Task: estimate the r2SCAN result for SrPd6Ga4 (space group P-6m2, no. 187).
Answer: colour CIELAB (L*) 78, colour CIELAB (a*) 1, colour CIELAB (b*) 2 and colour CIELAB (C*) 2

Q: What does r2SCAN give for LaCo3Zn2 (space group P6/mmm, no. 191)?
A: The colour CIELAB (L*) is 78, the colour CIELAB (a*) is -1, the colour CIELAB (b*) is 1 and the colour CIELAB (C*) is 1.

Q: What does r2SCAN give for Cu3MnS4 (space group I-42m)?
A: The colour CIELAB (L*) is 52, the colour CIELAB (a*) is -15, the colour CIELAB (b*) is -18 and the colour CIELAB (C*) is 24.

Task: estimate the r2SCAN result for LaIr2P (space group P6_222, no. 180).
Answer: colour CIELAB (L*) 79, colour CIELAB (a*) -2, colour CIELAB (b*) 1 and colour CIELAB (C*) 2

Task: estimate the r2SCAN+rVV10 result for Na6AgBr8 (space group Fm-3m, no. 225).
Answer: colour CIELAB (L*) 27, colour CIELAB (a*) 8, colour CIELAB (b*) -9 and colour CIELAB (C*) 12

Task: estimate the r2SCAN result for Sr2RhCu6Zn (space group C2/m, no. 12).
Answer: colour CIELAB (L*) 80, colour CIELAB (a*) 2, colour CIELAB (b*) 0.00 and colour CIELAB (C*) 2

Q: What does r2SCAN give for La3Ga2Ge3 (space group Cmcm, no. 63)?
A: The colour CIELAB (L*) is 75, the colour CIELAB (a*) is 0.00, the colour CIELAB (b*) is -1 and the colour CIELAB (C*) is 1.

Task: estimate the r2SCAN result for BaIrPdGe2 (space group I-4m2).
Answer: colour CIELAB (L*) 75, colour CIELAB (a*) -2, colour CIELAB (b*) 11 and colour CIELAB (C*) 11

Q: What does r2SCAN give for Au2GeBi (space group Pmmn, no. 59)?
A: The colour CIELAB (L*) is 87, the colour CIELAB (a*) is -1, the colour CIELAB (b*) is 6 and the colour CIELAB (C*) is 6.

Task: estimate the r2SCAN result for Ti6Ge2As (space group P-62m, no. 189).
Answer: colour CIELAB (L*) 74, colour CIELAB (a*) 12, colour CIELAB (b*) 1 and colour CIELAB (C*) 12

Task: estimate the r2SCAN result for La3CoAg (space group C2/m, no. 12).
Answer: colour CIELAB (L*) 81, colour CIELAB (a*) 0.00, colour CIELAB (b*) 2 and colour CIELAB (C*) 2

Task: estimate the r2SCAN+rVV10 result for Y3In3TiS8 (space group R-3m, no. 166).
Answer: colour CIELAB (L*) 56, colour CIELAB (a*) 2, colour CIELAB (b*) -7 and colour CIELAB (C*) 7